| Formula | Symmetry | Case | Functional | Remark | Result |
|---|---|---|---|---|---|
| Al₄InSr₂Zn₃ | P-4m2 | neutral Al vacancy (site 3 of 3), calculated in a cell of 30 atoms | DFT (PBEsol) | - | electronic DOS in a window of about ±0.4 eV centered on the Fermi energy 0.386 states/eV per atom |
| CaZr5N6 | C2/m | - | DFT (PBEsol) | - | Debye temperature (elastic) 717.0 K |
| CsSeTeTi | Cc | - | SCAN+rVV10 | - | theoretical energy band gap 0.85 eV |
| AlNaP₂S₆ | Fdd2 | neutral Al vacancy, calculated in a cell of 40 atoms | DFT (r2SCAN) | - | mean radial displacement of the defect's first coordination shell (positive outward) 0.019 Å; largest atomic shift in the host crystal 0.780 Å |
| Al₄MoNb₃ | I4mm | - | DFT (r2SCAN) | - | electronic DOS in a window of about ±0.4 eV centered on the Fermi energy 0.650 states/eV per atom; G_H 65.90 GPa; VRH-averaged elastic modulus E 171.7 GPa; ΔE_mix vs. P4/nmm MoAl and P4/nmm NbAl 6.948 meV atom⁻¹; Poisson's ratio ν_H in the Hill approximation 0.303; longitudinal acoustic velocity (polycrystalline average) 6.241 km s⁻¹ |
| MgO₆RhSr₂ | I4/m | - | vdW-DF-C09 | not the ground state | electronic DOS in a window of about ±0.4 eV centered on the Fermi energy 0.643 states/eV per atom |
| CMgTi₂ | R-3m | (11-20) surface, 6.1 Å slab | DFT (r2SCAN) | - | surface formation energy 2.23 J/m^2 |
| CaMgYZn | P4mm | (110) surface, 7.6 Å slab | r2SCAN+SOC | doubtful: it includes the strain energy of another functional's geometry | surface formation energy 0.86 J/m^2 |
| HfMoN₆Ti₄ | C2/m | neutral interstitial O atom, calculated in a cell of 36 atoms | BEEF-vdW | - | electronic DOS in a window of about ±0.4 eV centered on the Fermi energy 0.385 states/eV per atom |
| Fe4Rh5Zn | P4/mmm | (110) surface, 6.3 Å film | HSEsol | - | vacuum work function 4.66 eV |
| lanthanum cuprate | Cmce | substitutional S on the O site (6-fold site), site fraction 1/16 | vdW-DF2 | - | electronic DOS in a window of about ±0.4 eV centered on the Fermi energy 0.150 states/eV per atom |
| Ba₂Bi₄CaPd₃ | P-4m2 | neutral Ba vacancy, relative to the pure elements, supercell of 30 atoms | DFT (LDA) | doubtful: it includes the strain energy of another functional's geometry | ΔE_f 4.30 eV |
| AlAs₂B₃P₂ | P3m1 | - | TPSS | - | electronic DOS in a window of about ±0.4 eV centered on the Fermi energy 0.147 states/eV per atom |
| CuFePd₂ | I4/mmm | (100) surface, 3.9 Å slab | DFT (r2SCAN) | - | surface formation energy 1.84 J/m^2 |
| Ag3Bi3ZrS8 | R-3m | - | DFT (PBEsol) | doubtful | electron effective mass m* 0.26 m₀ |
| PrCoGe | P4/nmm | - | DFT (PBEsol) | doubtful: the cells may be in different spin or electronic states, so their differences needn't come from the stated change | net magnetic moment μ 0.78 μB per atom |
| AgBaZn₂ | R-3m | - | DFT (r2SCAN) | - | heat of formation -0.21 eV atom⁻¹ |
| GaSn2Sb | I-42d | - | optB88-vdW | doubtful: it includes the strain energy of another functional's geometry | heat of formation 0.00 eV atom⁻¹ |
| In3GaAl2P6 | Pm | neutral P vacancy (site 5 of 6), 24-atom cell | WC | doubtful: the moment doesn't fit the electron count, so bands are partly filled on this k-mesh | net spin magnetization integrated over the cell 0.778 μ_B; largest atomic spin magnetic moment 0.154 μ_B |
| Mg₅SSe₄ | Immm | (010) surface, 10.8 Å slab | sX-LDA | - | theoretical energy band gap 2.31 eV |
| Cu₂LuO₄ | I4₁/a | neutral Cu vacancy, relative to the pure elements, supercell of 28 atoms | DFT (PBEsol) | - | ΔE_f 2.35 eV |
| PdFeCl4 | I-4 | - | HSEsol | - | theoretical widest DOS gap near the Fermi level E_F 2.146 eV; theoretical energy of the lowest unoccupied state relative to the highest occupied state 2.146 eV; largest atomic spin magnetic moment 3.590 μ_B |
| Ag₆Pt₅ | Cm | neutral Pt vacancy (next to 7 Ag and 5 Pt), calculated in a cell of 33 atoms | r2SCAN+SOC | - | electronic DOS in a window of about ±0.4 eV centered on the Fermi energy 0.540 states/eV per atom |
| NbPt₂S₈Sn | C2/m | neutral antisite Sn on the Pt sublattice, calculated in a cell of 24 atoms | r2SCAN+rVV10 | - | mean radial displacement of the defect's first coordination shell (positive outward) 0.151 Å; largest atomic shift in the host crystal 0.158 Å |
| Cu₈GaGeZn₂ | P-1 | - | DFT (r2SCAN) | - | electronic DOS in a window of about ±0.4 eV centered on the Fermi energy 0.252 states/eV per atom |
| HfRhSi | - | (100) film, about 13 Å thick, with Zr for the outermost Hf | DFT (r2SCAN) | - | vacuum work function 2.60 eV |
| Al₄NiRu₃ | Pmmm | - | DFT (r2SCAN) | - | a 3.014 Å; unit cell dimension b 4.134 Å; lattice parameter c 8.295 Å |
| F₅VZn | C2/c | substitutional O on the F site (site 1 of 3), 10% O doping | hybrid DFT (HSE06) | - | theoretical widest DOS gap near the Fermi level E_F 3.193 eV; theoretical energy of the lowest unoccupied state relative to the highest occupied state 3.193 eV; net spin magnetization integrated over the cell 3 μ_B; largest atomic spin magnetic moment 1.611 μ_B |
| SrMgCu2Ga2 | C2/m | Zn substituting for Mg, 1 in 4 | HSEsol | - | electronic DOS in a window of about ±0.4 eV centered on the Fermi energy 0.323 states/eV per atom |
| Cd₄Hg₃Te₇ | C2 | substitutional vanadium on the Cd site (site 3 of 4), site fraction 1/8 | r2SCAN0 | - | theoretical widest DOS gap near the Fermi level E_F 1.253 eV; theoretical energy of the lowest unoccupied state relative to the highest occupied state 1.253 eV; net spin magnetization integrated over the cell 3 μ_B; largest atomic spin magnetic moment 2.713 μ_B |
| I₃Ni | R-3 | sheet, 1L | HSE06+D3(BJ) | - | net magnetic moment μ 0.25 μB per atom |
| FK₂N₂ | C2/m | - | hybrid DFT (HSE06) | - | theoretical energy band gap 0.00 eV |